Computed values

When Ca2Cu4Ga3Sn in P-4m2 is calculated with r2SCAN, the Ca 3d partial density of states at the Fermi level per eV per Ca atom is 0.40, the Cu 3d partial density of states at the Fermi level per eV per Cu atom is 0.10, the Ga 4s partial density of states at the Fermi level per eV per Ga atom is 0.049, the Ga 4p partial density of states at the Fermi level per eV per Ga atom is 0.53, the Sn 5s partial density of states at the Fermi level per eV per Sn atom is 0.051 and the Sn 5p partial density of states at the Fermi level per eV per Sn atom is 0.31.
We ran r2SCAN+rVV10 on Ag2AlGeTe4 in Pmn21 and found that its number of electrons in occupied 4d states per Ag atom is 9.9, its Ag 4d-band center vs. E_F (occupied states) is -4.33 eV, its number of electrons in occupied 3p states per Al atom is 1.9, its number of electrons in occupied 4s states per Ge atom is 1.7, its Ge 4s-band center vs. E_F (occupied states) is -8.48 eV and its number of electrons in occupied 4p states per Ge atom is 2.2.
When La3AgO6 in P2/m is calculated with r2SCAN, the C46 is -6.7 GPa.
We ran r2SCAN+U on BaCu2V2O8 in P-1 and found that its formation energy per atom is -2.13 eV/atom.
We ran r2SCAN+rVV10 on Na2TlNpBr6 in R3 and found that its nearest-neighbour bond length d(Na–Br) is 2.89 Å, its nearest-neighbour bond length d(Np–Br) is 2.90 Å and its nearest-neighbour bond length d(Tl–Br) is 3.21 Å.
When RbLuHgS3 in Cmcm is calculated with r2SCAN+rVV10, the hole effective mass along [100] is 0.42 m_0, the c-axis hole effective mass is 1.6 m_0 and the m_h* along b is 7.4 m_0.
When CaMg7Zn5 in Imm2 is calculated with r2SCAN, the ρ × λ (worst axis) is 17.5 ×10⁻¹⁶ Ω m².
When Rb2CuFe(CN)6 in I4/mmm is calculated with r2SCAN, the calculated E_g is 1.38 eV.